DFT results

[r2SCAN] amorphous InGaZnO4, Ga atom (bonded to 4 O; 3.46 Å from the defect) at an O vacancy holding one H (charge +1; as H on metal; the missing O was bonded to 1 Ga and 2 Zn; nearest metals Zn at 1.8 Å, Zn at 2.6 Å, Ga at 3.5 Å, Zn at 3.6 Å and Zn at 3.6 Å) (remark: such values missed their lab check; a learned potential made the glass; includes a lasting rearrangement of the glass): ⁷¹Ga quadrupole coupling C_Q (eQV_zz/h) = 8.0 MHz, EFG asymmetry parameter η = 0.27
[LAK on r2SCAN geometries] amorphous Ga2O3, Ga atom (bonded to 4 O at 1.81 to 1.90 Å), defect-free, quenched sample 2 (remark: such values missed their lab check; a learned potential made the glass): ⁷¹Ga quadrupole coupling C_Q (eQV_zz/h) = 26.7 MHz
[HSE06 on r2SCAN geometries] amorphous gallium-zinc oxide (2:1 Ga:Zn), Ga atom (bonded to 4 O; 3.25 Å from the defect) at interstitial H (charge -1; as H on metal; nearest metals Ga at 1.7 Å, Ga at 1.8 Å, Ga at 3.2 Å, Ga at 3.3 Å and Ga at 3.6 Å) (remark: such values missed their lab check; a learned potential made the glass; usually not the lowest form at this charge; includes a lasting rearrangement of the glass): ⁷¹Ga quadrupole coupling C_Q (eQV_zz/h) = 24.4 MHz
[HSE06 on r2SCAN geometries] amorphous mixed oxide of indium, gallium and zinc in the atomic proportions 1:3:2, Ga atom (bonded to 5 O; to 4 O without the defect; 2.36 Å from the defect) at interstitial H (charge -1; as a hydroxyl; nearest metals Ga at 2.4 Å, Zn at 2.6 Å, In at 3.0 Å, Ga at 3.1 Å and Zn at 3.3 Å) (remark: such values missed their lab check; a learned potential made the glass; metals trap two of the electrons, and in HSE06 such forms are almost never as stable as charge +1; includes a lasting rearrangement of the glass): ⁷¹Ga quadrupole coupling C_Q (eQV_zz/h) = 15.5 MHz
[HSE06 on r2SCAN geometries] amorphous In-Ga-Zn oxide (In:Ga:Zn = 1:4:1), Ga atom (neighbours O at 1.88, 1.95, 1.96 and 2.17 Å; H at 1.58 Å; nearest metal Ga at 3.06 Å; 1.58 Å from the defect) at an O vacancy holding one H (charge +1; as H on metal; the missing O was bonded to 1 In and 2 Ga; nearest metals Ga at 1.9 Å, In at 2.5 Å, Ga at 2.9 Å, Ga at 2.9 Å and Ga at 3.3 Å) (remark: such values missed their lab check; a learned potential made the glass): ⁷¹Ga quadrupole coupling C_Q (eQV_zz/h) = -21.0 MHz, EFG asymmetry parameter η = 0.88
[r2SCAN] amorphous mixed oxide of indium, gallium and zinc in the atomic proportions 1:2:1, Ga atom (bonded to 4 O; 3.35 Å from the defect) at an O vacancy (charge +2; the missing O was bonded to 3 In; nearest metals In at 2.3 Å, In at 2.5 Å, In at 2.7 Å, Ga at 3.3 Å and Ga at 3.9 Å) (remark: such values missed their lab check; a learned potential made the glass; the sign means little, as η is near 1): ⁷¹Ga quadrupole coupling C_Q (eQV_zz/h) = 10.3 MHz, EFG asymmetry parameter η = 0.97